DFT results

At the r2SCAN+rVV10 level, Rb₂CaCeSe₄ (P2/m) shows a CBM effective mass of 35.00 m_e.
According to r²SCAN, La2BiH2I (P-3m1) has a CBM effective mass of 0.47 m_e.
At the r2SCAN+rVV10 level, Pb3Bi2Po2S4 (R-3m) shows a CBM effective mass of 0.12 m_e.
According to r²SCAN, SrLaON (Pmma) has a CBM effective mass of 0.41 m_e.
According to r2SCAN+rVV10, Rb3NaAg2Sb2 (Pm) has a CBM effective mass of 0.36 m_e.
According to r2SCAN+rVV10, MgCd₄S₅ (R3m) has a CBM effective mass of 0.19 m_e.
According to r2SCAN+rVV10, Cs₄NdAc₃S₈ (R3̄m) has a CBM effective mass of 0.61 m_e.
At the r2SCAN+rVV10 level, C₂₂H₁₄N₈O₁₄ (P1̄) shows a CBM effective mass of 11.00 m_e.
At the r2SCAN+rVV10 level, CsHgAl₂I₈ (P3̄) shows a CBM effective mass of 3.30 m_e.
At the r2SCAN+rVV10 level, Cu₂HgSiTe₂Se₂ (C2) shows a CBM effective mass of 0.08 m_e.
At the r2SCAN+U level, CsMgUBr₆ (P3̄1c) shows a CBM effective mass of 6.20 m_e.
At the r2SCAN+U+rVV10 level, TlMoHCl₆ (P1) shows a CBM effective mass of 2.40 m_e.
According to r²SCAN, KMgBe2F8 (P-1) has a CBM effective mass of 23.00 m_e.
According to r2SCAN+U, TlCaUCl₆ (P3̄1c) has a CBM effective mass of 3.80 m_e.
At the r2SCAN+rVV10 level, C4H10N4O6 (P21/c) shows a CBM effective mass of 10.00 m_e.
At the r2SCAN+rVV10 level, CHN₅O₃ (Cc) shows a CBM effective mass of 14.00 m_e.